O-precovered Ru(0001) (0.25 ML, hcp sites, 2×2), surface Ru atom (bonded to O and 9 Ru, and to In of the adsorbate; 1.2 Å below the adsorbate-free surface's top heavy atom; one of 3 alike) beside intact adsorbed InCl3, coverage 0.99 per nm²
functional: r2SCAN ΔSCF on r2SCAN+rVV10 geometries
remark: its lab check passed, but had no case like this; partly dissociated, with a bond stretched by over 18%; at best metastable, as a reacted form is lower
E$_B$(Ru 3d5/2) (E$_F$ = 0, calibrated to one experimental line): 280.01 eV
Ru 3d5/2 binding energy shift relative to the substrate peak: 0.01 eV
initial-state part of BE(Ru 3d5/2) − BE(substrate Ru 3d5/2): 0.10 eV
final-state contribution to the Ru 3d5/2 core-level shift relative to the substrate peak: -0.09 eV